Y2AlCo2Ir (C2/m) by revTPSS (remark: doubtful: it includes the strain energy of another functional's geometry) → energy of mixing from Y2AlCo3 and Y2AlIr3 in the R-3m structure -22.53 meV/atom